compound & case & method & remark & removal energy at the easiest site found, with any ligands taken from the surface [eV] \\
\hline
(11-20) face of 4H-SiC, initially bare, after uptake of 7.5 I per square nanometre & removal of one surface atom as SiI(g), 1.07 nm² cell & HSE06//r²SCAN+rVV10 & not checked against measurements; an upper bound & 7.19 \\
I-covered Rh(100) at a coverage of 0.9 I atoms/nm², starting from the clean surface & removal of one surface atom as Rh(g), 1.15 nm² cell & r²SCAN+rVV10 & not checked against measurements; an upper bound; its electronic state is in doubt & 6.52 \\
S-covered Cu(100) at a coverage of 7.9 S atoms/nm², starting from the clean surface & removal of one surface atom as Cu(g), 1.01 nm² cell & r²SCAN+rVV10 & not checked against measurements; an upper bound & 5.00 \\
Ge(100)-(2×1) slab with one H per dimer atom, after 0.8 HF molecules per nm² are adsorbed & removal of one surface atom as GeH2(g), 1.28 nm² cell & HSE06//r²SCAN+rVV10 & not checked against measurements; a rebuilt layer, which a real surface needn't reach; an upper bound & 3.69 \\
initially bare Ag(111), after adsorbing 13.9 H per nm² & removal of one surface atom as Ag(g), 0.86 nm² cell & rev-vdW-DF2//r²SCAN+rVV10 & not checked against measurements; an upper bound & 3.19 \\
initially bare amorphous HfO2 surface at an adsorbed HF coverage of 15.1 nm⁻² & removal of one surface atom as HfF4(g), 1.20 nm² cell & rev-vdW-DF2//r²SCAN+rVV10 & not checked against measurements; a rebuilt layer, which a real surface needn't reach; an upper bound; one patch of a glass that a learned potential made & 3.20 \\
diamond(111), with one H on each top C atom, after adsorbing 9.1 O per nm² & removal of one surface atom as C(g), 0.88 nm² cell & HSE06//r²SCAN+rVV10 & not checked against measurements; an upper bound & 12.69 \\
initially bare bixbyite Y2O3(111), after adsorbing 3.1 HBr per nm² & removal of one surface atom as YBr3(g), 1.94 nm² cell & rev-vdW-DF2//r²SCAN+rVV10 & not checked against measurements; a rebuilt layer, which a real surface needn't reach; an upper bound & 7.15 \\
initially bare cubic TaN(100), after adsorbing 20.8 F per nm² & removal of one surface atom as TaF2(g), 0.77 nm² cell & RPBE//r²SCAN+rVV10 & not checked against measurements; a rebuilt layer, which a real surface needn't reach; an upper bound; r2SCAN+rVV10's magnetism here may be an artefact; the slab may be too thin; the starting surface has a lower form & 4.37 \\
HfN(100) slab, initially bare, with F surface coverage of 9.8 atoms per square nanometre & removal of one surface atom as HfF4(g), 0.81 nm² cell & RPBE//r²SCAN+rVV10 & not checked against measurements; a rebuilt layer, which a real surface needn't reach; an upper bound; r2SCAN+rVV10's magnetism here may be an artefact & 2.25 \\
initially clean Si(100)-p(2×2) with buckled dimers after adsorption of 5.1 I atoms per nm² & removal of one surface atom as SiI(g), 1.18 nm² cell & RPBE//r²SCAN+rVV10 & not checked against measurements; an upper bound & 4.41 \\
restructured form of adsorbate-free C54-TiSi2(001) after adsorbing 15.3 Br per nm² & removal of one surface atom as TiBr4(g), 1.57 nm² cell & RPBE//r²SCAN+rVV10 & not checked against measurements; a lower structure may exist; a rebuilt layer, which a real surface needn't reach; an upper bound; r2SCAN+rVV10's magnetism here may be an artefact & 0.36 \\
I-covered Al(100) at a coverage of 9.4 I atoms/nm², starting from the clean surface & removal of one surface atom as AlI3(g), 1.27 nm² cell & r²SCAN+rVV10 & not checked against measurements; a rebuilt layer, which a real surface needn't reach; an upper bound & 1.73 \\
HBr/GeO2(110) (rutile, 3.7 molecules nm⁻² adsorbed on the clean surface) & removal of one surface atom as H2O(g), 1.07 nm² cell & rev-vdW-DF2//r²SCAN+rVV10 & not checked against measurements; an upper bound; sensitive to the slab's thickness & 3.02 \\
m-WO3(001), initially bare, θ(HF) = 2.8 nm⁻² & removal of one surface atom as WO2F2(g), 1.08 nm² cell & r²SCAN+rVV10 & not checked against measurements; an upper bound & 4.35 \\
hydroxylated (111) face of MgO carrying 13.1 bridge-bonded OH groups per square nanometer, onto which 1.1 HCl per square nanometer have been adsorbed & removal of one surface atom as H2O(g), 0.92 nm² cell & r²SCAN+rVV10 & not checked against measurements; an upper bound & 0.70 \\
originally bare (1-102) face of alpha-Al2O3 after uptake of 4.1 HF molecules per square nanometer & removal of one surface atom as H2O(g), 1.22 nm² cell & RPBE//r²SCAN+rVV10 & not checked against measurements; an upper bound & 1.77 \\
initially bare β-Si3N4(10-10), after replacing 4.5 N per nm² by 3 Br each & removal of one surface atom as SiBr4(g), 1.32 nm² cell & r²SCAN+rVV10 & not checked against measurements; a rebuilt layer, which a real surface needn't reach; an upper bound & 4.18 \\
Cl-covered CoSi2(111), Si-Co-Si trilayer terminated (8.2 Cl per nm², starting from the bare surface) & removal of one surface atom as SiCl4(g), 1.10 nm² cell & r²SCAN+rVV10 & not checked against measurements; an upper bound & 4.12 \\
GaAs(110) slab, initially bare, with Cl surface coverage of 8.9 atoms per square nanometre & removal of one surface atom as AsCl3(g), 1.35 nm² cell & RPBE//r²SCAN+rVV10 & not checked against measurements; a rebuilt layer, which a real surface needn't reach; an upper bound & 1.64 \\
TiN(100) slab, initially bare, with I surface coverage of 2.8 atoms per square nanometre & removal of one surface atom as TiI(g), 0.71 nm² cell & rev-vdW-DF2//r²SCAN+rVV10 & not checked against measurements; an upper bound & 8.20 \\
InP(110) slab, initially bare, with O surface coverage of 4.1 atoms per square nanometre & removal of one surface atom as In(g), 1.47 nm² cell & r²SCAN+rVV10 & not checked against measurements; a rebuilt layer, which a real surface needn't reach; an upper bound & 3.35 \\
initially bare W(100), after adsorbing 10.0 F per nm² & removal of one surface atom as WF4(g), 0.80 nm² cell & RPBE//r²SCAN+rVV10 & not checked against measurements; an upper bound; r2SCAN+rVV10's magnetism here may be an artefact & 6.13 \\
initially clean TiO2-terminated tetragonal SrTiO3(001) slab with 2.5 HCl per square nanometre adsorbed & removal of one surface atom as H2O(g), 1.21 nm² cell & HSE06//r²SCAN+rVV10 & not checked against measurements; an upper bound & 1.30 \\